{"compound": "Rh2PdSn", "space_group": "I4/mmm", "system": "neutral Pd vacancy, 32-atom cell", "method": "DFT-LDA", "average DOS within approximately ±0.4 eV of the Fermi level [states/eV per atom]": 1.086}
{"compound": "LiSc2NbO6", "space_group": "R3", "system": "Nb-site W (W(Nb)), site fraction 1/4", "method": "HSE", "a-axis lattice constant [Å]": 5.273, "c [Å]": 14.36, "mean distance between the dopant and its 6 nearest neighbours [Å]": 1.974, "ΔV/V (per-atom volumes) [%]": -0.293}
{"compound": "LiNbO3-type zinc metagermanate", "method": "HSE", "calculated widest band gap in the vicinity of the Fermi level [eV]": 3.682, "calculated energy gap between occupied and unoccupied states [eV]": 3.682}
{"compound": "Sn6GeSi5", "space_group": "Pm", "system": "neutral vacancy on the Sn sublattice (V(Sn)) (site 2 of 6), 24 atoms per supercell", "method": "HSE12", "average DOS within approximately ±0.4 eV of the Fermi level [states/eV per atom]": 0.142}
{"compound": "Sr2CoAuN", "space_group": "P4/mmm", "system": "Au-site Ag (Ag(Au)), site fraction 1/6", "method": "BEEF-vdW", "average DOS within approximately ±0.4 eV of the Fermi level [states/eV per atom]": 0.459}
{"compound": "InGa3PSb3", "space_group": "Amm2", "system": "Sb-site Bi (Bi(Sb)) (next to 3 Ga and 1 In), site fraction 1/12", "method": "B3PW91", "calculated widest band gap in the vicinity of the Fermi level [eV]": 0.690, "calculated energy gap between occupied and unoccupied states [eV]": 0.690}
{"compound": "MgHg2MnTe4", "space_group": "P-4m2", "method": "GGA-PBEsol", "average DOS within approximately ±0.4 eV of the Fermi level [states/eV per atom]": 0.083, "electron spin polarization in an energy window around E_F [%]": 33.60, "maximum spin magnetic moment on a single atom [Bohr magnetons]": 4.309}
{"compound": "ordered Mn2Ga0.5Al2.5 (100)", "space_group": "C2/m", "system": "slab thickness = 11.8 Å", "method": "r²SCAN+rVV10", "remark": "doubtful: it includes the strain energy of another functional's geometry", "surface energy [J/m^2]": 1.9}
{"compound": "Cr3Co", "space_group": "Pm-3n", "system": "neutral vacancy on the Co sublattice (V(Co)), 32 atoms per supercell", "method": "r²SCAN+rVV10", "average DOS within approximately ±0.4 eV of the Fermi level [states/eV per atom]": 0.952, "electron spin polarization in an energy window around E_F [%]": 3.35, "total spin moment per cell [Bohr magnetons]": 17.19, "maximum spin magnetic moment on a single atom [Bohr magnetons]": 1.427}
{"compound": "beryllium diphosphide (001)", "space_group": "P4_12_12", "system": "slab thickness = 17.0 Å", "method": "HSEsol", "electron affinity [eV]": 3.9}
{"compound": "V2O3F3", "space_group": "P1", "system": "vanadium-site Nb (Nb(V)) (site 1 of 4), site fraction 1/12", "method": "r²SCAN+rVV10", "remark": "doubtful: it includes the strain energy of another functional's geometry", "substitution energy E_sub [eV]": -1.4}
{"compound": "Sr2Cu2SSeF2", "space_group": "P4mm", "method": "HSE", "atomic volume [Å^3/atom]": 18}
{"compound": "Al4CN2O", "space_group": "I-42m", "system": "neutral N-on-C antisite, 40-atom cell, from the pure elements", "method": "GGA-PBEsol", "formation energy [eV]": -1.8}
{"compound": "Zr3SOSe3Te", "space_group": "Cm", "method": "r²SCAN+D3(BJ)", "average nearest-neighbor distance around S (CN = 3) [Å]": 2.587, "average nearest-neighbor distance around O (CN = 3) [Å]": 2.131}
{"compound": "K2NiF4-type C2S (001)", "system": "slab thickness = 11.6 Å", "method": "HISS", "calculated VBM–CBM gap [eV]": 4.8}
{"compound": "Au2Cu (010)", "space_group": "Pnma", "system": "slab thickness = 8.0 Å", "method": "r²SCAN", "remark": "doubtful: the k-mesh, or the interpolation on it, may be too coarse", "work function Φ [eV]": 4.8}
{"compound": "In8P3As4Sb", "space_group": "R3m", "system": "neutral vacancy on the In sublattice (V(In)) (site 8 of 8), relative to the pure elements, supercell of 48 atoms", "method": "GGA-PBEsol", "remark": "doubtful", "formation energy [eV]": 4.0}
{"compound": "Ge5Si2C", "space_group": "Cmm2", "method": "r²SCAN+SOC", "remark": "doubtful", "average DOS within approximately ±0.4 eV of the Fermi level [states/eV per atom]": 0.064}
{"compound": "Ba2PtNi", "space_group": "R3m", "system": "neutral interstitial H (H(i)), 28 atoms per supercell", "method": "r²SCAN", "remark": "doubtful", "total spin moment per cell [Bohr magnetons]": 2.872}
{"compound": "MnCuGa", "space_group": "P-62m", "system": "Ga-site Ge (Ge(Ga)), site fraction 1/9", "method": "PBEsol+DMFT", "largest paramagnetic-state d-shell local moment at long times [Bohr magnetons]": 3.100, "maximum short-time (τ = 0) d-shell moment [Bohr magnetons]": 3.344}
{"compound": "RbIn4I5", "system": "film with its surfaces parallel to the (100) planes, t_film ≈ 11 Å, surface ∥ parent {310}_cubic, outermost In → Li", "method": "GGA-PBEsol", "average nearest-neighbor distance ⟨d_NN⟩ [Å]": 3.082, "separation of the outermost nuclei along the surface normal [Å]": 9.226, "distance from a substituted site to the nearest host atom in the film [Å]": 2.639}
{"compound": "Ti3Nb2C4", "space_group": "C2/m", "system": "(001) surface, 19.6 Å film", "method": "r²SCAN+SOC", "average DOS within approximately ±0.2 eV of the Fermi level [states/eV per atom]": 0.447}
{"compound": "pyrite-type lead(IV) oxide", "space_group": "Pa-3", "system": "Pb-site Rh (Rh(Pb)), site fraction 1/8", "method": "GGA-PBEsol", "remark": "doubtful: the moment doesn't fit the electron count, so bands are partly filled on this k-mesh", "total spin moment per cell [Bohr magnetons]": 1.466, "maximum spin magnetic moment on a single atom [Bohr magnetons]": 0.670}
{"compound": "BaSr4Ca8 (010)", "space_group": "C2/m", "system": "slab thickness = 8.5 Å", "method": "GGA-PBEsol", "average DOS within approximately ±0.2 eV of the Fermi level [states/eV per atom]": 1.232}